Crystal, Space group, Theory, Result
Rh5 Ta1 Ti2, "Pbam, orthorhombic", r2SCAN, size of the Ta NMR quadrupolar coupling C_Q 909 MHz; highest Ta NQR frequency 194 MHz
In3 Pd1 Pt2 Zr3, "P6̄2m, hexagonal", r2SCAN, "mean ε2 over 800–2500 nm (interband only, no Drude term) 24"
V5Ge, Cmmm, r2SCAN, B_0 168 GPa
Br6 Ge1 Mn1 Na2, "R3, rhombohedral", r2SCAN+U+rVV10, volume per atom 27.7 Å³ per atom
Au1 Cr2 Te4, "Fd3̄m, cubic", r2SCAN+rVV10, formation energy -0.35 eV atom⁻¹
La2Ni4GaP3, P-4m2, r2SCAN, occupied Ga 4s band center relative to the Fermi level -6.76 eV; gallium 4p occupation number per atom 2.2; phosphorus 3p occupation number per atom 3.8; occupied P 3p band center relative to the Fermi level -4.20 eV
TiV8W3, P3m1, r2SCAN, L* 82; a* value 1; CIELAB yellow-blue coordinate b* 0.00; metric chroma C*_ab 1
Ga2 Pt9 Ta1, "P4/mmm, tetragonal", r2SCAN, imaginary part of the interband dielectric function at 0.5 eV 19; imaginary part of the interband dielectric function at 0.75 eV 20; imaginary part of the interband dielectric function at 1 eV 28; imaginary part of the interband dielectric function at 1.25 eV 33; imaginary part of the interband dielectric function at 1.5 eV 35; imaginary part of the interband dielectric function at 2 eV 35
N3 Zn1 Zr4, "P6₃/mmc, hexagonal", r2SCAN, elastic shear modulus 99.0 GPa; Young's modulus E 251 GPa; Poisson's coefficient ν 0.27; density 6.94 g cm⁻³; B 178 GPa; A^U 0.11
BaIn2Sb2, R-3m, r2SCAN+rVV10, NN In–In separation 2.78 Å; nearest-neighbour In–Sb distance 2.90 Å; nearest-neighbour Ba–Sb distance 3.49 Å
Ag1 As3 Mg4 O12, "I4̄2d, tetragonal", r2SCAN+SOC, hole-band spin splitting 5 meV; SOC-induced conduction-band spin splitting 0.00 meV
Br8 Fe2 Ni1, "C2/m, monoclinic", r2SCAN+U+rVV10 shifted to the HSE06 gap, direct absorption edge (α = 1 μm⁻¹) 2.82 eV; calculated optical absorption onset relative to E_g 0.09 eV; direct absorption edge (α = 10 μm⁻¹) 2.96 eV; absorption coefficient at 589 nm from direct transitions 0.00 per μm; ideal solar cell efficiency for a 0.5 μm thick absorber with direct absorption only 6.6 %
Zr2Cr3Fe, Amm2, r2SCAN, formation energy 0.08 eV atom⁻¹
Au1 La2 Se1, "Cmcm, orthorhombic", r2SCAN+rVV10, Re(ε) at 633 nm -3.4; ε_2 at 633 nm 6.1
NpTi4S8, R-3m, r2SCAN, nearest-neighbour Ti–S distance 2.43 Å; nearest-neighbour Np–S distance 2.73 Å
CaRhIn, Pnma, r2SCAN, unscreened plasma frequency 4.32 eV; rms band velocity at the Fermi level 5.50 ×10⁵ m/s; product of electrical resistivity ρ and carrier mean free path λ 15.5 ×10⁻¹⁶ Ω m²; lowest plasma frequency ω_p 4.02 eV; Drude plasma energy (maximum over directions) 4.71 eV; ρλ product along the best axis 12.9 ×10⁻¹⁶ Ω m²
SrRhSi2, R-3m, r2SCAN, "hyperbolic spectral bandwidth Δ(ħω) 0.00 eV; mean ε2 over 800–2500 nm (interband only, no Drude term) 21"
LiHg2I, Cmcm, r2SCAN+rVV10, total DOS at the Fermi energy calculated with SOC 0.10 per eV per atom
I6 Nb1 O18 Rb2, "R3̄, rhombohedral", r2SCAN, nearest-neighbour I–O distance 1.80 Å; nearest-neighbour Nb–O distance 2.03 Å; nearest-neighbour Rb–O distance 3.00 Å
Ba1 Sn6 Sr1, "P6̄m2, hexagonal", r2SCAN, Re(ε) at 633 nm -0.20; ε_2 at 633 nm 24
Zr4ZnGa3, Pmm2, r2SCAN, nearest-neighbour Zn–Ga distance 2.50 Å; NN Ga–Ga separation 2.52 Å; nearest-neighbour Zr–Ga distance 2.81 Å; nearest-neighbour Zr–Zn distance 2.82 Å
Au5 Cu4 Ta1, "P4/mmm, tetragonal", r2SCAN, L* 83; a* value 1; CIELAB yellow-blue coordinate b* 7; metric chroma C*_ab 7
Ca2 Rh4 Sb3 Sn1, "P4̄m2, tetragonal", r2SCAN, rhodium 4d occupation number per atom 8.6; occupied Rh 4d band center relative to the Fermi level -2.67 eV; tin 5s occupation number per atom 1.4; occupied Sn 5s band center relative to the Fermi level -7.97 eV; tin 5p occupation number per atom 2.8; occupied Sn 5p band center relative to the Fermi level -3.48 eV
C₁₁H₉N₅O₆, "P1̄, triclinic", r2SCAN+rVV10, carbon 2p occupation number per atom 2.5; occupied C 2p band centre relative to the VBM -5.21 eV; hydrogen 1s occupation number per atom 0.6; occupied H 1s band centre relative to the VBM -6.43 eV; oxygen 2p occupation number per atom 4.5; occupied O 2p band centre relative to the VBM -3.37 eV